First-principles data

[r2SCAN] In₂NiSc₆ (space group P6̄2m, no. 189): maximum ρλ over the transport axes = 57.7 ×10⁻¹⁶ Ω m², current spin polarization = 5 %
[r2SCAN] Ca₂Ga₃Ir₄Mg (space group P4̄m2, no. 115): lightness (L*) = 79, CIELAB a* = 0.00, b* = 0.00, CIELAB chroma = 0.00
[r2SCAN] Ag₂NpS₆Sc₂ (space group C2/m, no. 12): per-atom electron population of the occupied Ag(4d) states = 9.8, silver 4d band centre (filled states only, valence band top at zero) = -3.25 eV, per-atom electron population of the occupied Sc(3d) states = 1.6, per-atom electron population of the occupied Np(6d) states = 2.4, per-atom electron population of the occupied Np(5f) states = 4.0, neptunium 5f band centre (filled states only, valence band top at zero) = -0.66 eV
[HSE06] Ni4CoFeS8 (space group F-43m): calculated energy gap = 0.0 eV
[r2SCAN] AgGa₆ (space group P4/mmm, no. 123): mean Bader charge on silver atoms = -0.25 e, mean Bader charge on gallium atoms = 0.04 e
[r2SCAN] BaAg4Se3 (space group Cmcm): band gap pressure coefficient = 4.5 meV/GPa, calculated V(dE_g/dV) = -0.21 eV, calculated hydrostatic deformation potential of the lowest direct gap (dE/d ln V) = -0.21 eV, modulus of hydrostatic compression = 46.6 GPa
[r2SCAN] TiNbZn6 (space group P4/mmm) (remark: metallic, and in good metals electrons carry most of the heat): electron thermal conductivity ke at 300 K (WF law) = 31 W/m-K, ratio of bulk modulus to shear modulus = 1.89, speed of sound (longitudinal) = 5.22 km/s, speed of sound (transverse waves) = 2.91 km/s, average elastic wave velocity vm = 3.24 km/s, T_Debye = 393 K, minimum lattice thermal conductivity κ_min = 1.0 W/m-K
[r2SCAN] ZrV2Pd9 (space group R-3m): plasma frequency = 3.13 eV, Fermi velocity vF (rms) = 3.15 ×10⁵ m/s, ρλ = 17.0 ×10⁻¹⁶ Ω m², smallest intraband plasma frequency = 1.93 eV, max. plasma freq. = 3.58 eV, product of resistivity and electron mean free path along the most favourable axis = 13.2 ×10⁻¹⁶ Ω m²
[r2SCAN shifted to the HSE06 gap with spin–orbit coupling] Rb3PbMg2Cl9 (space group P-3m1): photon energy hν at the 1 per micron onset of direct absorption = 4.66 eV, calculated absorption onset relative to the band gap = 0.43 eV, photon energy hν at the 10 per micron onset of direct absorption = 4.66 eV, coefficient of direct absorption for 589 nm light = 0.00 per μm, ideal PCE at 0.5 μm absorber thickness (direct transitions only) = 0.0 %
[r2SCAN] Ag₅Al₄Ga₂ (space group C2/m, no. 12): maximum ρλ over the transport axes = 19.2 ×10⁻¹⁶ Ω m²
[r2SCAN+rVV10] Br₂KRb (space group R3̄m, no. 166): electron effective mass m* = 0.39 m₀
[r2SCAN+rVV10] F₂H₈N₂O₆P₂ (space group C2/c, no. 15): N-site Vzz = 8.71 ×10²¹ V/m², η of the EFG at N = 0.07, magnitude of e²qQ/h at the N site = 4.31 MHz, maximum nitrogen nuclear quadrupole resonance (NQR) frequency = 3.30 MHz, P-site Vzz = 6.66 ×10²¹ V/m², η of the EFG at P = 0.71
[r2SCAN+rVV10] BaLaTe₄ (space group C2/m, no. 12): DOS at EF = 0.36 per eV per atom
[r2SCAN] AlAs₂Ni₉ (space group P4/mmm, no. 123): average Bader volume of Ni = 11.1 Å3, average Bader volume of Al = 5.1 Å3, average Bader volume of As = 13.7 Å3
[r2SCAN] SrPt4In6 (space group I-42m): elastic constant C11 = 175 GPa, elastic constant C12 = 54.0 GPa, elastic constant C13 = 68.6 GPa, elastic constant C33 = 183 GPa, elastic constant C44 = 46.7 GPa, elastic constant C66 = 34.2 GPa
[r2SCAN] MgMnRhCu (space group I-4m2): real relative permittivity (n² − k²) at 633 nm = -7.0, imaginary part of the dielectric constant at a wavelength of 633 nm = 22